Relaxed structures from a DFT study of interstitial H in amorphous In-Sn oxide (In:Sn = 5:1)

They can include metastable forms and reference structures, such as a clean host or a free molecule. Learned potentials proposed many of the starting structures, and made any amorphous part.

A periodic cell (HIn50O95Sn10, charge +1), relaxed in r2SCAN:
156
Lattice="12.5885 0 0 0 12.5885 0 0 0 12.5885" pbc="T T T"
O 8.656 5.59 0.033
In 7.79 7.593 0.038
O 3.36 8.029 0.04
Sn 10.629 5.878 0.326
In 4.366 6.095 0.251
In 1.325 7.086 0.283
In 6.937 4.386 0.407
O 2.315 2.57 0.494
In 0.272 3.338 0.509
O 10.694 3.714 0.511
O 0.913 9.277 0.856
O 3.699 11.635 0.934
O 6.3 6.381 0.969
In 11.289 9.178 1.031
In 4.322 9.566 1.023
O 6.844 0.131 1.07
O 4.628 4.02 1.067
O 10.173 11.055 1.125
O 12.116 7.041 1.426
In 1.919 0.521 1.46
In 8.004 10.754 1.505
O 2.635 5.991 1.601
O 0.001 1.579 1.775
O 9.477 1.55 1.758
In 11.098 0.152 1.889
O 8.268 8.546 1.97
O 5.945 10.155 2.226
In 2.91 3.754 2.263
In 9.716 3.605 2.445
O 7.581 3.712 2.447
O 10.238 5.68 2.41
In 5.142 12.189 2.354
O 0.614 4.219 2.468
In 7.591 1.352 2.732
O 1.207 11.687 2.801
O 3.417 8.951 2.903
In 1.234 9.578 2.932
In 6.46 8.191 3.081
O 2.416 1.804 3.191
O 11.478 9.172 3.15
In 12.419 5.998 3.325
O 7.849 11.818 3.298
O 5.603 1.318 3.449
In 9.733 7.559 3.445
O 5.267 6.554 3.485
In 3.192 6.801 3.531
In 0.387 2.53 3.787
In 6.794 5.108 3.79
O 1.171 7.503 3.9
O 11.05 12.234 3.883
O 10.83 2.808 3.995
O 3.121 4.709 4.072
O 7.826 6.856 4.214
O 4.052 11.815 4.306
In 2.011 12.394 4.679
O 8.059 1.662 4.844
O 9.169 9.032 4.797
O 10.952 6.308 4.896
O 6.08 9.219 4.921
In 4.013 9.749 4.904
In 10.878 10.401 4.92
O 1.842 10.201 4.952
In 7.596 10.709 5.026
In 9.984 0.889 5.135
O 0.543 1.098 5.241
O 8.633 4.409 5.246
In 5.247 0.673 5.418
O 0.259 4.197 5.353
O 5.905 4.157 5.411
O 3.34 7.702 5.546
In 3.898 3.61 5.569
In 10.672 4.14 5.678
O 9.268 11.606 5.792
In 1.3 8.447 5.928
O 3.509 1.702 6.144
In 7.901 7.693 6.14
Sn 7.489 3.069 6.166
O 11.831 9.009 6.198
O 6.257 11.755 6.436
O 10.718 2.125 6.68
In 11.101 7.155 6.871
O 11.47 11.602 6.94
O 6.042 1.982 7.025
O 2.961 4.834 7.012
In 4.277 6.615 7.004
O 0.655 6.713 6.975
O 7.937 9.554 7.039
Sn 0.933 4.701 7.147
O 3.977 10.002 7.079
In 12.547 0.791 7.184
O 6.135 7.519 7.326
O 1.909 12.404 7.278
O 9.157 6.71 7.553
In 5.956 9.826 7.617
O 11.225 4.884 7.681
O 1.155 2.7 7.873
In 9.053 11.18 7.851
O 8.518 0.585 7.955
O 8.303 3.522 7.992
O 1.451 9.365 7.997
In 3.132 1.54 8.269
In 12.036 10.209 8.313
In 6.436 0.31 8.369
O 5.203 5.212 8.434
Sn 2.741 10.955 8.364
In 9.855 1.9 8.641
H 0.927 2.744 8.818
O 3.109 7.069 8.79
O 11.592 8.146 8.818
O 4.291 12.379 8.753
Sn 9.392 5.131 8.891
In 0.986 7.415 9.01
O 11.744 1.062 9.103
O 7.169 11.013 9.062
O 1.148 5.176 9.169
In 6.383 3.676 9.408
In 6.458 6.989 9.423
O 10.111 10.396 9.442
O 5.462 8.995 9.535
O 3.737 3.174 9.627
Sn 3.498 5.201 9.622
O 7.652 5.348 9.8
O 0.536 11.336 9.754
O 6.436 1.691 9.891
O 2.268 0.93 10.094
O 10.118 3.426 10.051
In 12.053 4.476 10.276
O 10.561 6.078 10.277
In 10.176 8.327 10.39
O 3.019 10.387 10.384
O 7.973 8.181 10.473
In 3.708 8.364 10.559
Sn 0.348 0.673 10.703
O 4.808 6.57 10.733
Sn 6.755 10.033 10.8
O 1.404 8.06 10.922
O 8.7 0.48 11.108
O 0.239 2.712 11.091
In 3.668 12.31 11.24
O 5.622 4.112 11.314
O 5.74 11.723 11.269
In 10.032 11.425 11.425
O 2.877 4.954 11.536
In 0.992 10.171 11.485
O 11.477 9.796 11.568
Sn 6.738 0.888 11.745
Sn 3.896 3.148 11.847
O 11.277 0.516 11.974
In 9.72 2.115 12.037
O 8.299 10.35 12.039
O 4.694 1.361 12.117
O 12.531 5.372 12.136
O 1.415 12.212 12.185
O 5.932 8.925 12.284
O 7.697 2.57 12.388
O 10.037 7.807 12.494

A periodic cell (HIn50O95Sn10, charge +1), relaxed in HSE06:
156
Lattice="12.5885 0 0 0 12.5885 0 0 0 12.5885" pbc="T T T"
O 8.667 5.587 0.014
In 7.796 7.585 0.047
O 3.368 8.051 0.032
In 4.357 6.103 0.249
In 1.321 7.092 0.282
In 6.939 4.385 0.384
Sn 10.619 5.864 0.367
O 2.291 2.585 0.472
In 0.24 3.316 0.512
O 10.668 3.689 0.533
O 6.299 6.347 0.896
O 0.888 9.262 0.854
O 3.697 11.629 0.944
O 4.597 4.02 1.043
In 11.272 9.167 1.037
In 4.335 9.568 1.034
O 6.815 0.139 1.095
O 10.176 11.058 1.131
In 1.884 0.517 1.44
O 12.126 7.017 1.432
In 7.996 10.752 1.51
O 2.635 6.019 1.596
O 9.458 1.543 1.778
O 12.562 1.553 1.772
In 11.064 0.145 1.928
O 8.256 8.536 1.978
In 2.897 3.75 2.242
O 5.941 10.176 2.244
O 7.572 3.733 2.441
O 10.218 5.679 2.416
In 5.115 12.193 2.363
In 9.692 3.601 2.47
O 0.621 4.212 2.463
In 7.594 1.311 2.759
O 1.202 11.65 2.766
O 3.423 8.955 2.904
In 1.244 9.546 2.917
O 2.402 1.794 3.139
In 6.484 8.234 3.121
O 11.442 9.143 3.145
In 12.435 6.001 3.314
O 7.912 11.79 3.309
O 5.292 6.588 3.419
O 5.628 1.262 3.495
In 3.215 6.799 3.527
In 9.736 7.558 3.477
In 0.398 2.527 3.779
In 6.794 5.133 3.77
O 1.192 7.496 3.892
O 11.052 12.21 3.909
O 10.858 2.811 3.975
O 3.185 4.702 4.034
O 7.82 6.868 4.248
O 4.023 11.817 4.329
In 1.976 12.343 4.618
O 8.115 1.668 4.831
O 9.158 9.037 4.817
O 10.982 6.308 4.872
O 6.08 9.254 4.93
In 4.011 9.747 4.905
O 1.841 10.179 4.933
In 10.876 10.383 4.944
In 7.609 10.731 5.054
In 9.997 0.858 5.155
O 0.595 1.095 5.224
O 8.667 4.389 5.201
O 0.28 4.191 5.361
O 5.934 4.159 5.384
In 5.209 0.665 5.457
O 3.352 7.703 5.547
In 3.924 3.653 5.58
In 10.696 4.132 5.649
In 1.301 8.443 5.926
O 9.286 11.593 5.856
Sn 7.514 3.077 6.128
O 3.551 1.767 6.194
In 7.889 7.71 6.163
O 11.837 8.976 6.175
O 6.263 11.765 6.449
O 10.746 2.108 6.651
In 11.116 7.141 6.86
O 11.569 11.575 6.884
O 6.107 1.97 6.995
O 2.958 4.878 6.979
In 4.256 6.646 7.044
O 0.664 6.72 6.981
Sn 0.943 4.711 7.147
O 7.907 9.561 7.058
O 3.987 9.999 7.078
In 12.585 0.78 7.159
O 1.931 12.414 7.311
O 6.122 7.521 7.354
O 9.169 6.72 7.517
O 11.206 4.895 7.622
In 5.947 9.846 7.646
O 1.171 2.718 7.857
O 8.325 3.53 7.947
In 9.013 11.162 7.9
O 8.554 0.57 8.042
O 1.46 9.381 7.997
In 3.125 1.542 8.29
In 12.041 10.22 8.315
In 6.456 0.336 8.374
O 5.189 5.191 8.44
Sn 2.767 10.959 8.353
In 9.904 1.922 8.601
O 4.308 12.39 8.729
H 0.921 2.752 8.792
Sn 9.404 5.134 8.842
O 3.095 7.056 8.82
O 11.599 8.171 8.811
In 0.974 7.418 9.015
O 11.782 1.081 9.061
O 7.144 11.021 9.087
O 1.098 5.185 9.16
In 6.417 3.687 9.412
In 6.465 7.006 9.442
O 10.109 10.394 9.447
O 5.458 9.008 9.562
O 3.666 3.186 9.659
Sn 3.535 5.212 9.654
O 7.662 5.36 9.739
O 0.467 11.332 9.797
O 6.439 1.706 9.897
O 10.125 3.442 10.003
O 2.257 0.894 10.088
O 10.562 6.091 10.203
In 12.035 4.476 10.287
In 10.185 8.308 10.394
O 3.003 10.399 10.359
O 7.973 8.187 10.494
In 3.694 8.376 10.561
Sn 0.334 0.671 10.688
O 4.815 6.592 10.727
Sn 6.745 10.042 10.828
O 1.396 8.065 10.927
O 0.208 2.702 11.098
O 8.664 0.453 11.19
In 3.652 12.306 11.248
O 5.607 4.112 11.293
O 5.724 11.727 11.286
In 10.023 11.414 11.438
O 2.885 4.987 11.541
In 0.96 10.171 11.489
O 11.45 9.778 11.584
Sn 6.713 0.892 11.76
Sn 3.879 3.157 11.842
O 11.255 0.514 11.926
O 4.674 1.37 12.092
In 9.696 2.086 12.07
O 12.48 5.357 12.145
O 8.289 10.353 12.056
O 1.406 12.209 12.179
O 5.949 8.939 12.315
O 7.681 2.572 12.382
O 10.046 7.783 12.502

A periodic cell (HIn50O95Sn10, charge +1), relaxed in r2SCAN:
156
Lattice="12.5885 0 0 0 12.5885 0 0 0 12.5885" pbc="T T T"
In 7.791 7.611 0.05
O 3.365 8.031 0.034
O 2.263 2.469 0.154
In 4.394 6.105 0.22
Sn 10.635 5.891 0.298
In 1.337 7.077 0.282
In 7.011 4.396 0.404
O 10.603 3.728 0.545
In 0.108 3.354 0.614
O 0.917 9.27 0.858
O 3.665 11.645 0.936
O 4.58 3.987 1.035
O 6.314 6.349 0.961
In 11.303 9.182 1.027
In 4.317 9.571 1.026
O 6.837 0.114 1.098
O 10.167 11.037 1.122
O 12.134 7.021 1.411
In 1.882 0.427 1.471
In 7.995 10.755 1.519
O 2.671 5.999 1.6
O 9.47 1.559 1.781
O 12.585 1.56 1.776
In 11.065 0.149 1.889
O 8.257 8.555 1.983
O 5.925 10.186 2.24
In 2.913 3.858 2.261
O 10.235 5.7 2.405
In 5.092 12.21 2.364
In 9.677 3.625 2.513
O 7.559 3.731 2.454
O 0.646 4.244 2.459
In 7.602 1.313 2.763
O 2.436 1.922 2.949
O 3.416 8.956 2.907
In 1.226 9.544 2.941
O 1.197 11.659 2.874
In 6.47 8.242 3.126
O 11.478 9.149 3.153
O 7.915 11.799 3.325
In 12.399 6 3.353
O 5.62 1.288 3.485
O 5.284 6.59 3.468
In 3.212 6.817 3.546
In 9.736 7.584 3.46
In 0.44 2.549 3.779
In 6.8 5.144 3.792
O 1.18 7.479 3.904
O 11.024 12.207 3.865
O 10.87 2.81 3.987
O 3.166 4.734 4.108
O 7.831 6.885 4.245
O 3.981 11.825 4.328
O 8.11 1.65 4.849
O 9.175 9.06 4.819
In 1.917 12.252 4.844
O 10.931 6.319 4.903
O 6.081 9.272 4.948
In 4.01 9.756 4.919
O 1.829 10.118 4.973
In 10.915 10.405 4.952
In 7.633 10.744 5.074
In 10.035 0.871 5.153
O 0.547 1.112 5.188
O 8.665 4.387 5.201
O 0.265 4.251 5.306
In 5.185 0.664 5.445
O 5.946 4.195 5.426
In 3.951 3.634 5.614
O 3.364 7.706 5.555
In 10.696 4.136 5.678
O 9.324 11.604 5.888
In 1.306 8.373 5.955
O 3.5 1.734 6.144
Sn 7.518 3.061 6.152
In 7.936 7.711 6.173
O 11.835 8.969 6.207
O 6.242 11.776 6.46
O 10.71 2.137 6.695
O 11.712 11.636 6.769
In 11.121 7.116 6.892
O 6.041 2.019 7.017
O 0.66 6.634 6.992
In 4.303 6.623 7.01
O 3.002 4.842 7.063
O 7.916 9.572 7.067
O 3.956 10.047 7.096
In 12.579 0.936 7.194
Sn 0.965 4.583 7.166
O 1.918 12.402 7.216
O 6.151 7.535 7.331
O 9.172 6.719 7.584
In 5.928 9.827 7.623
O 11.214 4.868 7.698
O 1.131 2.686 7.805
In 8.962 11.201 7.927
O 8.455 0.611 7.971
O 8.322 3.53 7.986
O 1.451 9.336 7.988
In 12.033 10.234 8.225
In 2.971 1.631 8.281
In 6.356 0.345 8.381
O 5.23 5.232 8.443
Sn 2.684 10.971 8.384
In 9.826 1.891 8.651
O 3.117 7.089 8.781
O 11.596 8.163 8.813
O 4.205 12.446 8.809
Sn 9.438 5.128 8.917
In 0.977 7.396 9.005
O 11.645 0.925 9.115
O 7.109 11.041 9.084
O 1.198 5.179 9.196
In 6.412 3.681 9.368
In 6.476 6.981 9.428
O 10.139 10.427 9.417
O 5.467 8.987 9.545
O 3.815 3.18 9.622
Sn 3.474 5.201 9.578
O 0.618 11.31 9.675
O 7.688 5.348 9.796
O 6.438 1.706 9.918
O 10.162 3.402 10.068
O 2.22 0.976 10.156
In 12.137 4.387 10.251
O 10.627 6.056 10.305
In 10.195 8.323 10.381
O 3.029 10.38 10.402
O 7.987 8.193 10.471
In 3.702 8.355 10.543
Sn 0.294 0.622 10.677
O 4.815 6.574 10.722
Sn 6.74 10.024 10.813
O 1.399 8.036 10.923
O 8.686 0.462 11.108
O 0.216 2.642 11.215
In 3.677 12.335 11.186
O 5.729 4.147 11.311
O 5.728 11.706 11.304
In 10.019 11.411 11.431
O 2.93 4.934 11.518
O 11.488 9.808 11.55
In 1.003 10.146 11.462
Sn 6.746 0.865 11.763
Sn 4.04 3.171 11.786
H 1.726 2.421 11.9
O 11.244 0.499 11.993
In 9.707 2.096 12.047
O 8.286 10.35 12.047
O 4.721 1.355 12.128
O 12.534 5.309 12.146
O 1.338 12.169 12.187
O 5.944 8.913 12.311
O 7.7 2.544 12.423
O 10.046 7.829 12.493
O 8.671 5.628 12.585

A periodic cell (HIn50O95Sn10, charge +1), relaxed in HSE06:
156
Lattice="12.5885 0 0 0 12.5885 0 0 0 12.5885" pbc="T T T"
O 3.371 8.053 0.03
O 2.248 2.491 0.121
In 7.8 7.607 0.055
In 4.386 6.113 0.212
In 1.333 7.098 0.293
In 7.027 4.402 0.377
Sn 10.628 5.878 0.365
In 0.073 3.324 0.614
O 10.575 3.697 0.576
O 6.316 6.326 0.89
O 0.894 9.263 0.862
O 4.547 3.995 1.016
In 11.289 9.178 1.036
In 4.325 9.577 1.036
O 3.663 11.642 0.964
O 6.81 0.114 1.119
O 10.168 11.044 1.13
O 12.15 6.995 1.436
In 1.863 0.409 1.461
In 7.986 10.748 1.523
O 2.669 6.025 1.593
O 9.449 1.543 1.806
O 12.564 1.526 1.766
In 11.036 0.141 1.931
O 8.252 8.543 1.99
In 2.895 3.867 2.239
O 5.922 10.193 2.256
O 7.55 3.765 2.442
O 0.645 4.231 2.443
O 10.213 5.696 2.419
In 5.074 12.202 2.384
In 9.649 3.616 2.547
In 7.604 1.261 2.788
O 2.416 1.928 2.894
O 3.418 8.962 2.911
In 1.236 9.523 2.936
O 1.204 11.63 2.865
O 11.451 9.13 3.148
In 6.492 8.275 3.156
O 7.949 11.763 3.336
In 12.425 5.994 3.355
O 5.304 6.622 3.403
O 5.642 1.234 3.526
In 3.234 6.823 3.54
In 9.738 7.575 3.492
In 0.449 2.539 3.763
In 6.79 5.166 3.77
O 1.201 7.473 3.903
O 11.027 12.188 3.895
O 10.898 2.811 3.966
O 3.221 4.737 4.07
O 7.821 6.89 4.275
O 3.963 11.826 4.364
O 8.154 1.647 4.839
O 9.166 9.056 4.838
In 1.891 12.205 4.827
O 10.961 6.322 4.883
In 4.011 9.754 4.928
O 6.08 9.294 4.955
O 1.833 10.094 4.966
In 10.906 10.385 4.966
O 8.701 4.357 5.145
In 7.638 10.755 5.104
In 10.042 0.84 5.178
O 0.599 1.114 5.176
O 0.287 4.255 5.298
O 5.969 4.188 5.396
In 5.164 0.661 5.481
In 3.963 3.679 5.619
In 10.721 4.127 5.649
O 3.377 7.705 5.557
O 9.333 11.588 5.931
In 1.308 8.366 5.956
Sn 7.54 3.07 6.114
O 3.55 1.794 6.19
In 7.919 7.723 6.193
O 11.843 8.954 6.193
O 6.247 11.785 6.479
O 10.737 2.122 6.666
O 11.759 11.623 6.75
In 11.134 7.111 6.88
O 6.107 2.006 6.996
O 2.988 4.882 7.035
O 0.665 6.644 7.002
In 4.282 6.657 7.051
O 7.893 9.579 7.082
O 3.968 10.044 7.106
In 0.022 0.933 7.172
Sn 0.961 4.591 7.164
O 1.94 12.401 7.218
O 6.14 7.536 7.362
O 9.187 6.714 7.534
O 11.215 4.868 7.635
In 5.924 9.843 7.657
O 1.149 2.696 7.77
O 8.348 3.536 7.935
O 1.456 9.349 7.986
In 8.947 11.184 7.963
O 8.497 0.592 8.05
In 12.038 10.246 8.228
In 2.964 1.641 8.287
In 6.388 0.365 8.387
Sn 2.696 10.973 8.373
O 5.2 5.22 8.451
In 9.873 1.914 8.613
O 3.097 7.089 8.806
O 11.602 8.191 8.805
O 4.212 12.455 8.805
Sn 9.443 5.127 8.863
In 0.963 7.404 9.013
O 11.683 0.955 9.081
O 7.095 11.044 9.107
O 1.17 5.183 9.193
In 6.419 3.691 9.368
O 10.139 10.423 9.428
In 6.472 6.989 9.453
O 3.768 3.192 9.64
Sn 3.471 5.208 9.592
O 5.467 8.998 9.573
O 7.688 5.352 9.726
O 0.576 11.307 9.7
O 6.447 1.72 9.921
O 10.165 3.422 10.02
O 2.202 0.953 10.135
O 10.627 6.074 10.204
In 12.113 4.401 10.264
In 10.209 8.301 10.386
O 3.015 10.39 10.378
O 7.989 8.191 10.492
In 3.691 8.367 10.548
Sn 0.284 0.625 10.666
O 4.809 6.59 10.714
Sn 6.736 10.03 10.84
O 1.388 8.043 10.933
In 3.68 12.345 11.144
O 8.652 0.433 11.191
O 0.194 2.644 11.214
O 5.722 4.142 11.3
O 5.72 11.71 11.316
In 10.011 11.398 11.443
O 2.934 4.959 11.516
In 0.978 10.155 11.464
O 11.47 9.797 11.568
Sn 6.724 0.87 11.78
Sn 4.029 3.182 11.781
O 11.225 0.497 11.942
H 1.706 2.452 11.877
O 4.703 1.362 12.092
In 9.683 2.064 12.083
O 8.282 10.34 12.065
O 12.467 5.297 12.157
O 1.331 12.17 12.18
O 5.956 8.929 12.338
O 7.686 2.542 12.426
O 10.07 7.804 12.503
O 8.689 5.63 12.561

A periodic cell (HIn50O95Sn10, charge -1), relaxed in r2SCAN:
156
Lattice="12.5885 0 0 0 12.5885 0 0 0 12.5885" pbc="T T T"
O 3.362 8.044 0.015
In 7.752 7.616 0.082
O 8.584 5.623 0.157
Sn 10.588 5.909 0.16
In 4.362 6.109 0.228
In 1.325 7.091 0.248
O 2.307 2.575 0.466
In 0.234 3.357 0.518
O 10.656 3.753 0.502
In 6.899 4.393 0.48
O 0.93 9.306 0.859
O 3.694 11.652 0.941
In 11.304 9.186 1.028
In 4.304 9.576 1.018
O 6.851 0.14 1.101
O 4.636 4.023 1.077
O 6.242 6.438 1.06
O 10.165 11.054 1.123
O 12.105 7.067 1.331
In 1.913 0.523 1.475
In 7.995 10.753 1.525
O 2.638 6.008 1.579
O 9.478 1.579 1.774
O 12.586 1.591 1.781
In 11.085 0.172 1.858
O 8.227 8.575 2.021
In 2.871 3.775 2.202
O 5.921 10.161 2.232
In 9.725 3.658 2.435
O 10.268 5.731 2.384
In 5.136 12.19 2.372
O 7.589 3.723 2.492
O 0.593 4.241 2.451
In 7.612 1.355 2.773
O 1.243 11.688 2.838
O 3.426 8.926 2.902
In 1.237 9.572 2.943
In 6.424 8.185 3.113
O 2.418 1.853 3.179
O 11.488 9.162 3.155
In 12.365 6.024 3.273
O 7.827 11.814 3.322
In 9.734 7.591 3.447
O 5.617 1.309 3.48
In 3.194 6.78 3.532
O 5.279 6.542 3.636
In 0.395 2.56 3.794
O 10.963 12.185 3.826
In 6.856 5.117 3.871
O 1.165 7.472 3.881
O 10.819 2.844 3.998
O 3.118 4.691 4.007
O 7.85 6.889 4.251
O 4.037 11.794 4.308
O 9.189 9.066 4.818
In 1.99 12.365 4.772
O 8.104 1.648 4.874
O 10.927 6.318 4.912
O 6.077 9.253 4.936
In 3.996 9.736 4.915
O 1.823 10.151 4.965
In 10.925 10.407 4.965
In 10.052 0.892 5.133
In 7.642 10.707 5.054
O 0.421 1.033 5.152
O 0.249 4.223 5.318
O 8.619 4.416 5.305
In 5.254 0.616 5.438
In 3.951 3.494 5.395
O 5.937 4.081 5.399
O 3.333 7.706 5.546
In 10.679 4.164 5.707
O 9.306 11.624 5.854
In 1.294 8.376 5.952
O 3.512 1.631 6.072
Sn 7.513 3.027 6.215
In 7.952 7.704 6.183
O 11.838 8.94 6.194
O 6.285 11.742 6.467
O 10.702 2.147 6.694
O 3.134 4.806 6.799
O 11.622 11.61 6.842
In 11.117 7.087 6.931
O 6.028 1.957 7.034
O 0.681 6.586 6.993
In 4.308 6.591 6.969
Sn 1.159 4.546 7.066
O 7.937 9.57 7.066
O 3.963 10.043 7.084
In 12.583 0.896 7.188
O 1.907 12.377 7.197
O 6.143 7.535 7.315
In 5.939 9.821 7.612
O 1.214 2.619 7.654
O 11.082 4.904 7.727
O 9.135 6.77 7.658
In 8.999 11.219 7.898
O 8.483 0.624 7.999
O 1.446 9.319 8.004
O 8.272 3.516 8.052
In 3.024 1.627 8.255
In 12.036 10.219 8.275
In 6.379 0.326 8.407
O 5.238 5.237 8.439
Sn 2.689 10.966 8.368
In 9.85 1.936 8.659
O 3.128 7.08 8.761
O 11.531 8.213 8.805
O 4.227 12.437 8.762
O 1.557 4.917 9.049
Sn 9.404 5.155 8.998
In 0.956 7.32 9.023
O 11.676 0.968 9.113
O 7.131 11.029 9.075
In 6.364 3.669 9.432
In 6.465 6.995 9.417
O 5.448 9.004 9.535
O 10.11 10.468 9.455
O 3.904 3.148 9.631
Sn 3.541 5.186 9.612
H 12.25 6.149 9.652
O 0.614 11.34 9.691
O 7.626 5.342 9.84
O 6.459 1.69 9.937
O 2.264 0.982 10.125
O 10.194 3.464 10.073
In 12.32 4.421 10.161
In 10.129 8.369 10.398
O 3.039 10.408 10.391
O 10.288 6.191 10.536
O 7.926 8.227 10.49
In 3.673 8.36 10.51
Sn 0.344 0.689 10.683
O 4.815 6.589 10.734
Sn 6.733 10.038 10.811
O 1.427 8.09 10.902
O 8.709 0.51 11.132
O 0.181 2.676 11.14
In 3.676 12.344 11.204
O 5.739 11.741 11.282
O 5.643 4.142 11.356
In 10.028 11.447 11.441
O 2.906 4.942 11.533
In 1.006 10.184 11.469
O 11.49 9.814 11.558
Sn 6.754 0.899 11.782
Sn 3.921 3.145 11.845
O 11.277 0.52 11.996
In 9.731 2.159 12.018
O 8.274 10.404 12.045
O 12.551 5.33 12.114
O 4.707 1.363 12.153
O 1.39 12.218 12.183
O 5.936 8.943 12.311
O 7.701 2.593 12.422
O 9.959 7.89 12.554

A periodic cell (HIn50O95Sn10, charge -1), relaxed in HSE06:
156
Lattice="12.5885 0 0 0 12.5885 0 0 0 12.5885" pbc="T T T"
O 3.368 8.072 0.004
O 8.593 5.609 0.134
In 7.757 7.603 0.092
Sn 10.579 5.897 0.155
In 4.353 6.114 0.212
In 1.33 7.107 0.248
O 2.291 2.588 0.447
In 0.212 3.334 0.518
O 10.637 3.721 0.504
In 6.899 4.391 0.46
O 0.91 9.304 0.859
O 6.244 6.393 0.972
In 11.287 9.17 1.035
In 4.322 9.575 1.033
O 3.693 11.641 0.961
O 6.817 0.144 1.125
O 4.613 4.02 1.054
O 10.168 11.057 1.133
O 12.118 7.056 1.31
In 1.881 0.518 1.475
In 7.986 10.75 1.532
O 2.642 6.035 1.566
O 9.46 1.571 1.793
O 12.56 1.563 1.776
In 11.051 0.166 1.898
O 8.216 8.565 2.032
In 2.863 3.772 2.183
O 5.918 10.181 2.262
In 9.716 3.66 2.44
O 0.597 4.237 2.442
O 10.267 5.735 2.366
In 5.109 12.191 2.39
O 7.591 3.748 2.487
In 7.615 1.319 2.796
O 1.245 11.654 2.825
O 3.433 8.929 2.904
In 1.251 9.543 2.929
O 2.4 1.859 3.127
O 11.452 9.127 3.149
In 12.37 6.035 3.232
In 6.454 8.232 3.161
O 7.894 11.791 3.331
O 5.641 1.253 3.525
In 3.217 6.778 3.523
In 9.737 7.588 3.477
O 5.31 6.575 3.555
In 0.407 2.559 3.787
In 6.867 5.141 3.854
O 1.182 7.462 3.864
O 10.978 12.168 3.858
O 10.846 2.854 3.973
O 3.19 4.689 3.968
O 7.85 6.901 4.292
O 4.004 11.797 4.345
O 9.18 9.071 4.838
In 1.944 12.293 4.755
O 8.151 1.658 4.865
O 10.959 6.316 4.883
In 3.998 9.731 4.916
O 6.08 9.284 4.954
O 1.823 10.117 4.951
In 10.918 10.389 4.986
In 10.061 0.87 5.148
O 0.466 1.037 5.143
In 7.654 10.733 5.082
O 0.27 4.206 5.332
O 8.652 4.404 5.267
In 3.986 3.551 5.417
O 5.973 4.095 5.38
In 5.215 0.614 5.479
O 3.344 7.704 5.54
In 10.703 4.162 5.677
In 1.295 8.361 5.949
O 9.322 11.618 5.906
O 3.555 1.71 6.117
Sn 7.542 3.042 6.186
In 7.944 7.724 6.214
O 11.846 8.914 6.174
O 6.292 11.755 6.475
O 10.725 2.138 6.663
O 3.123 4.865 6.766
O 11.685 11.59 6.817
In 11.13 7.076 6.916
O 6.093 1.955 7.013
O 0.687 6.588 7.004
In 4.282 6.638 7.02
Sn 1.172 4.547 7.067
O 7.918 9.584 7.084
O 3.983 10.021 7.082
In 0.025 0.894 7.169
O 1.925 12.365 7.189
O 6.135 7.54 7.352
O 1.235 2.624 7.64
O 9.156 6.782 7.632
In 5.941 9.844 7.645
O 11.066 4.914 7.68
In 8.978 11.212 7.94
O 8.299 3.522 8.018
O 1.453 9.347 7.999
O 8.521 0.613 8.082
In 3.026 1.63 8.265
In 12.044 10.227 8.281
Sn 2.729 10.972 8.341
In 6.405 0.351 8.413
O 5.201 5.223 8.45
In 9.892 1.97 8.619
O 4.251 12.444 8.705
O 3.102 7.087 8.785
O 11.539 8.227 8.801
O 1.561 4.913 9.044
Sn 9.419 5.167 8.972
In 0.933 7.325 9.031
O 11.711 1.01 9.074
O 7.112 11.038 9.101
In 6.37 3.679 9.431
In 6.454 7.007 9.447
O 10.1 10.458 9.469
Sn 3.53 5.185 9.625
H 12.228 6.109 9.617
O 5.438 9.022 9.564
O 3.855 3.146 9.66
O 7.624 5.35 9.77
O 0.517 11.334 9.751
O 6.46 1.705 9.945
O 10.213 3.485 10.038
O 2.247 0.906 10.082
In 12.332 4.398 10.171
In 10.127 8.367 10.401
O 3.013 10.424 10.351
O 10.26 6.215 10.51
O 7.912 8.235 10.51
In 3.652 8.375 10.507
Sn 0.329 0.677 10.667
O 4.798 6.605 10.722
Sn 6.723 10.046 10.84
O 1.412 8.094 10.908
O 0.198 2.658 11.141
O 8.671 0.483 11.211
In 3.646 12.336 11.224
O 5.635 4.141 11.34
O 5.713 11.742 11.294
O 2.909 4.96 11.534
In 0.97 10.187 11.475
In 10.018 11.436 11.458
O 11.461 9.794 11.582
Sn 6.723 0.897 11.798
Sn 3.913 3.155 11.844
O 11.258 0.516 11.949
In 9.7 2.129 12.046
O 4.682 1.366 12.129
O 12.509 5.307 12.113
O 8.263 10.407 12.065
O 1.399 12.221 12.183
O 5.955 8.96 12.35
O 7.677 2.584 12.429
O 9.955 7.87 12.565
